Computed values

With ωB97M-V/SMD//B3LYP-D4, we obtain for the cleavage of the Si–Si bond in the Si cluster model Si(SiH3)F2-SiH3 by aqueous F⁻ (2 added explicit waters, c(etchant) = 1 mol/L, along the associative path) (remark: this method missed its lab check) an Eel(reactant complex) − Eel(separated reactants) of -36.6 kJ mol⁻¹, an electronic energy of the first transition state (Si-F bond formation) relative to the separated reactants of -31.2 kJ mol⁻¹, a ΔEel (separated reactants → INT1 adduct) of -88.7 kJ mol⁻¹, an electronic energy of the second transition state relative to the separated reactants (Si-O forms and Si-Si breaks) of -28.2 kJ/mol, an electronic energy of IM2 (bond cleaved, new group attached to the centre) with respect to the isolated reactants of -34.7 kJ mol⁻¹ and a ΔE‡ of TS3 for 2 H transfers, measured from the separated reactants of -23.3 kJ mol⁻¹.
Calculations on Zr diffusion by exchange with a vacancy in Ni3Si (nickel silicide) (space group Pm-3m) (Ni sublattice, paired with V_Ni, rich limits at the elemental references or the onset of spontaneous vacancy formation, other compounds not considered) with optB86b-vdW on r2SCAN geometries (remark: the same calculation in r2SCAN missed its lab check; diffusion in real samples may be far faster) yield a diffusion activation energy at the equilibrium vacancy concentration under Ni-rich conditions of 2.12 eV and a diffusion activation energy at the equilibrium vacancy concentration under Si-rich conditions of 1.52 eV.
Calculations on NH2 over Pt(111) partly covered by a (2×2) O adlayer of one-quarter monolayer in fcc threefold hollows (molecularly adsorbed at 0.94 per nm²) with rev-vdW-DF2 yield a shortest bond from adsorbate N to surface Pt of 2.06 angstrom.
Calculations on N on O's site near the interface of amorphous HfO2 on amorphous In3GaZn2O8 (0.5 Å into the amorphous In3GaZn2O8 from interface 1, at a site bonded to 1 Ga + 1 Hf + 1 Zn) with DFT (r2SCAN) (remark: one site in one model; the glass itself may hold the carrier; includes a wider rearrangement of the stack; the same calculation in HSE06 missed its lab check) yield a (0/-1) charge transition level above the VBM of amorphous In3GaZn2O8 of 1.00 eV.
Calculations on an O atom (bonded to 2 In, 1 Ga and 1 Zn; 3.28 Å from the defect) at an O vacancy (charge 0; the missing O was bonded to 2 In and 2 Zn; nearest metals In at 1.6 Å, In at 1.9 Å, Zn at 2.3 Å, Zn at 2.7 Å and Zn at 2.9 Å) in a-In–Ga–Zn–O with cation ratio In:Ga:Zn = 5:1:6 with DFT (r2SCAN) (remark: not checked against measurements; a learned potential made the glass; with the core hole its sign may differ) yield an initial-state O 1s core-level shift (CLS) from the mean O binding energy in the defect-free film of -0.06 eV and an initial-state ΔBE(O 1s) vs. the same atom without the defect of -0.17 eV.
Calculations on an ordered monolayer of the thiol C7H8S (R-SH → RS* + ½ H2, R = benzyl) on clean copper (100) surface (coverage 5.26 molecules nm⁻², 2 per surface cell) with rev-vdW-DF2 (remark: this kind of calculation missed its lab check; without the metal adatoms that real thiolates bind; such tilts were far too large) yield an average tilt of the tails away from the perpendicular to the surface of 17 °.
Calculations on the splitting of surface-bound SiH2I2 into surface-bound SiHI2 and H on the Co/Si-terminated (100) face of CoSi already carrying 20.5 adsorbed cobalt atoms per square nanometer (1.17 nm² of surface per periodic cell) with rev-vdW-DF2 (remark: this method missed its lab check on clean surfaces' barriers; an adsorbed state may be short-lived; it may split as it lands; the saddle is mainly another motion than the bond's breaking; further bonds break past the saddle) yield an activation energy from the adsorbed reactant of 0.07 eV.
Calculations on an H atom (neighbours Zn at 1.67 Å (which has 3 O), In at 2.02 Å (4 O); nearest O at 2.77 and 2.84 Å) at an O vacancy holding one H (charge +1; as H on metal; the missing O was bonded to 1 In and 3 Zn; nearest metals Zn at 1.8 Å, In at 2.1 Å, Zn at 2.5 Å, Zn at 2.6 Å and Zn at 2.9 Å) in a-In-Zn-O (cation ratio In:Zn = 1:3) with HSE06 on r2SCAN geometries (remark: such values missed their lab check, which had only other elements; a learned potential made the glass) yield a ²H quadrupole coupling C_Q (eQV_zz/h) of 0.057 MHz and a η (EFG) of 0.25.
Calculations on the etch step (*Ge)(*Si)Ge(OH)2 + H2O(g) + H2O(g) → (*Ge)Ge(OH)3 + *SiH + H2O(g) (H2O breaking the Ge-Si back bond, with a second H2O as the proton's relay; once the site has reacted with 1 H2O) on dimerized Si0.5Ge0.5(100)-(2×1) with all dimer atoms singly capped by hydrogen (reacting Ge with initial Ge–O 1.79, 1.80 Å, Ge–Si 2.40 Å and Ge–Ge 2.44 Å, 2.40 Å bond cleaved, 1.22 nm² supercell) with r2SCAN+rVV10 (remark: its k-points omit Γ, so the gap may be too wide; one random arrangement of the alloy) yield a calculated E_gap (thin slab, incl. surface states, before reaction) of 1.69 eV, a calculated thin-slab bandgap (transition state, surface states included) of 1.51 eV and a calculated electronic gap of the thin product slab (surface states included, no gas-phase products present) of 1.82 eV.
With r2SCAN+rVV10//rev-vdW-DF2, we obtain for adsorbed N2 on Mo(110) with preadsorbed (CH3)3CN at 2.9 per nm² (1.75 nm² of surface per periodic cell) (remark: the same calculation in rev-vdW-DF2 missed its lab check on clean surfaces) an E_ads (negative if bound) of -1.68 eV.
Calculations on the reaction RuCp2* → Ru(Cp)* + (Cp)* on Al-terminated RuAl(100) precovered with 2.5 (Cp) per nm² (1.61 nm² of surface per periodic cell) with RPBE//rev-vdW-DF2 (remark: only an estimate, as no saddle converged; the clean surface's value is doubtful) yield a coverage-induced shift of the transition-state energy from its clean-surface value, both relative to the gas phase of 1.83 eV.
Calculations on H_i in a-Sn-Zn-O (Sn:Zn = 1:1) (model 6 (155 atoms/cell)) with HSE06 + transition-state theory with r2SCAN prefactors (remark: a learned potential made the glass; the activation energy is too high, to judge by measurements on In-Ga-Zn oxides) yield an activation energy of the defect diffusion coefficient, charge +1, 100–400 °C of 1.14 eV and an Arrhenius pre-exponential of the diffusivity as log10(D0 in cm²/s), q = +1, T = 100–400 °C of -1.2.
Calculations on an O atom (bonded to 3 In and 1 Zn at 1.94 to 2.42 Å) in a-In-Zn-O (cation ratio In:Zn = 5:1) (no defects, quench #3) with r2SCAN with semicore states (remark: such values missed their lab check; a learned potential made the glass) yield a ¹⁷O QCC (C_Q) of -1.56 MHz.
Calculations on MoO(OH)Cl2* + H* → MoOCl2* + H2O* on Mo/Si-terminated tetragonal MoSi2(110) with harmonic transition-state theory on RPBE//rev-vdW-DF2 (remark: the saddle is only one stage's, and another may be higher; DFT didn't follow the whole path) yield a log10 of the forward rate constant in s⁻¹ at 200 °C, per site at unit coverages of -1.2, a log10 of the forward rate constant in s⁻¹ at 300 °C, per site at unit coverages of 1.3, a log10 of the forward rate constant in s⁻¹ at 400 °C, per site at unit coverages of 3.0 and a log₁₀(k_−1/s⁻¹), reverse step, per site with θ = 1 for each reacting adsorbate, T = 300 °C of 5.7.
Calculations on F2 on the bare (111) surface of bixbyite In2O3 (molecularly adsorbed at 0.56 per nm²) with r2SCAN+rVV10 (remark: at best metastable, as a reacted form is lower in r2SCAN+rVV10) yield a sum of the net atomic Bader charges over the adsorbate of -0.31 e and an adsorption-induced vacuum level shift of 0.36 eV.
With LAK on r2SCAN geometries, we obtain for a Zn atom (bonded to 4 O at 1.96 to 2.04 Å) in a-In-Zn-O (cation ratio In:Zn = 1:2) (no defects, quench #6) (remark: such values missed their lab check; a learned potential made the glass) a ⁶⁷Zn C_Q of -6.7 MHz.
Calculations on solute B at the Σ11 (332) [1-10] symmetric tilt boundary of a bcc W bicrystal (solute coverage 1.06 atoms/nm²) with DFT (r2SCAN) (remark: this method missed its lab check) yield a solute segregation energy from its most stable site in bulk W to the most favourable segregation site (negative for exothermic segregation) of -2.97 eV.
Calculations on Mo diffusion by exchange with a vacancy in Pd2Si (palladium silicide) (space group P-62m) (Pd sublattice, paired with V_Pd, rich limits at the elemental references or the onset of spontaneous vacancy formation, other compounds not considered) with optB86b-vdW on r2SCAN geometries (remark: the same calculation in r2SCAN missed its lab check; diffusion in real samples may be far faster) yield a diffusion activation energy at the equilibrium vacancy concentration under Pd-rich conditions of 2.90 eV and a diffusion activation energy at the equilibrium vacancy concentration under Si-rich conditions of 1.89 eV.
Calculations on substitutional Mn on the Al site in GaAl7N8 (gallium aluminum nitride) (space group Cm) (atomically ordered alloy, substitution at the 4b Wyckoff site, 4 neighbouring N atoms, average site–N distance 1.89 Å) with DD-RSH-CAM yield a nearest-neighbour Mn–N distance, charge state -1 of 2.07 angstrom and an off-center displacement of Mn (charge state -1) of 0.01 angstrom.
With DD-r2SCAN, we obtain for substitutional P on the Si site next to substitutional B on the Si site in quartz (SiO2) (space group P3_221) (M_tot = 1 μ_B at q = +1, M_tot = 0 μ_B at q = 0, metastable state at q = 0) a (1+/0) charge transition level above the VBM of 2.48 eV and a (1+/0) charge transition level below the CBM of 8.10 eV.
With LAK on r2SCAN geometries, we obtain for an O atom (neighbours Ga at 1.83 Å (which has 2 O), Zn at 1.87 Å (3 O), Zn at 1.98 Å (4 O); 2.76 Å from the defect) at an O vacancy holding one H (charge 0; as H on metal; the missing O was bonded to 2 Ga and 1 Zn; nearest metals Ga at 2.1 Å, Ga at 2.5 Å, Zn at 2.7 Å, Ga at 3.4 Å and In at 3.4 Å) in a-InGaZnO4 (low density, 5.24 g/cc) (remark: not checked against measurements; a learned potential made the glass; this form is never the stable one in HSE06) a ¹⁷O isotropic hyperfine coupling constant of -71.0 MHz, a ¹⁷O hyperfine principal value (smallest in magnitude) of -54.0 MHz, an intermediate-magnitude principal value of the ¹⁷O hyperfine tensor of -55.0 MHz and a principal ¹⁷O hyperfine coupling constant of largest magnitude of -106 MHz.
Calculations on water-solvated Ga(OH)2(H2O)-OIn(OH)2(H2O) (starting structure, before any attack on the bond at the dash) with B3LYP-D4/C-PCM yield a Ga–O distance to the leaving group of 1.930 angstrom.
Calculations on inward diffusion of N at the Si-terminated ZrSi2(021) surface (axes c < a < b, the most weakly bound atom of an adsorbed layer of 9.8 N atoms/nm² (6 per cell), with the others left on the surface, from its most stable site on the surface to that up to 2.58 Å deep) with BEEF-vdW on rescaled rev-vdW-DF2 geometries (remark: not checked against measurements; the layer reconstructs the surface, and other reconstructions may be lower) yield an overall electronic energy barrier (w/o ZPVE) of 0.50 eV.
With LAK on r2SCAN geometries, we obtain for an In atom (bonded to 4 O and 1 H; to 5 O without the defect; 2.12 Å from the defect) at an O vacancy with two H 3.5 and 4.1 Å away (charge 0; as two H on metals; the missing O was bonded to 1 In and 2 Ga; the metals nearest to the vacant site are Ga at 2.0 Å, In at 2.0 Å, Ga at 2.3 Å, In at 3.0 Å and In at 3.5 Å) in a-In-Ga-O (cation ratio In:Ga = 1:2) (remark: such values missed their lab check, which had only other elements; a learned potential made the glass; the sign means little, as η is near 1) a C_Q (e²qQ/h) of ¹¹⁵In of -229 MHz.
With hybrid DFT (HSE06), we obtain for a threefold-coordinated Si atom with one dangling bond and three O neighbours, near the interface between SiO2 and Si(001) (3.1 Å into the amorphous SiO2 from interface 1, total charge 0, reaction: Si• + NH3 → Si-NH2 + H) (remark: one path at one site in one model; the bonds that change differ from those named; not checked against measurements) a TS energy referenced to the separated reactants, neutral dangling bond and gas-phase NH3 of 0.15 eV.
With optB88-vdW//rev-vdW-DF2, we obtain for the reaction Ni(acac)2* + H* → Ni(acac)* + Hacac* on Al/Ni-terminated NiAl(110) precovered with 11.0 H per nm² (1.64 nm² cell, Hacac: acetylacetone (enol), acac: acetylacetonate) (remark: the same calculation in rev-vdW-DF2 missed its lab check on clean surfaces' barriers; a lower path, on which other bonds change too, may exist; only an estimate, as no saddle converged) an activation energy relative to the separately adsorbed reactants of 1.02 eV.
With LAK with a full core hole on r2SCAN geometries, we obtain for an O atom (neighbours Ga at 1.86 Å (which has 4 O), Ga at 1.92 Å (4 O), Ga at 1.95 Å (5 O)) in a-In-Ga-O (cation ratio In:Ga = 2:1) (melt-quench model no. 1, without defects, 1 eV smearing, energy calibration from the experimental ZnO peak position) (remark: such values missed their lab check; a learned potential made the glass) an onset energy of the oxygen K-edge NEXAFS spectrum at the 0.25 Mb level of 532.91 eV, an O K-edge XAS intensity-weighted average energy (IWAE, 528–548 eV) of 538.60 eV and an O K-edge absorption peak energy (single peak) of 535.3 eV.
With LAK with a full core hole on r2SCAN geometries, we obtain for an O atom (neighbours Zn at 1.95 Å (which has 4 O), Zn at 1.98 Å (4 O), Zn at 2.01 Å (4 O), Zn at 2.02 Å (3 O); 3.26 Å from the defect) at an O vacancy (charge 0; the missing O was bonded to 4 Zn; nearest metals Zn at 1.5 Å, Zn at 1.6 Å, Zn at 1.9 Å, Zn at 2.2 Å and Zn at 3.1 Å) in amorphous Ga-Zn oxide (Ga:Zn = 1:2) (1 eV broadening, energy scale calibrated to ZnO's measured peak) (remark: not checked against measurements; a learned potential made the glass) an O K-edge absorption cross section at the 1st of 2 peaks of 0.99 Mb and an O K-edge XAS peak cross-section (peak 2 of 2) of 0.49 Mb.
Calculations on F at an interstitial site in HfZrO4 (hafnium zirconium oxide) (space group P-1) (ordered alloy) with DD-RSH-CAM (remark: a lower state may be missing; a charge may not be stable; the guest may have taken a host atom's site; this method missed its lab check) yield a (3+/2+) charge transition level above the VBM of 1.45 eV, a (3+/2+) charge transition level below the CBM of 5.07 eV, a (2+/1+) charge transition level above the VBM of 1.46 eV and a (2+/1+) charge transition level below the CBM of 5.07 eV.
Calculations on a 2-atom Pt nanocluster on the Si(100)-(2×1) surface whose dimer atoms are each terminated by one H (lowest-energy structure found, surface reactions included) with r2SCAN+rVV10 (remark: an atom lies within the surface; the lowest form lies wholly beneath the top layer; it reacts with the surface, and a lower structure may well be missing) yield a r_min(Pt-Pt) within the cluster of 2.92 angstrom and a cluster adhesion energy referenced to the unrelaxed gas-phase cluster in its supported shape (positive means bound) of 8.91 eV.
With DFT (r2SCAN), we obtain for substitutional Bi on the In site in InP (indium phosphide) (μ_tot(q = +2) = 0 μB, μ_tot(q = +1) = 1 μB) a ΔQ (+2/+1) of 1.50 amu^½ Å and a largest shift in atomic position between the relaxed +2 and +1 charge states of 0.07 angstrom.
With r2SCAN+rVV10, we obtain for an I atom (bonded to Hf, and to Hf of the surface; I-Hf 2.95 Å, I-surface Hf 3.03 Å) of intact adsorbed HfI4 on bare m-HfO2(-111) surface (adsorbed at an areal density of 0.76/nm²) a height h above the top non-H atom of the adsorbate-free slab of 1.6 angstrom.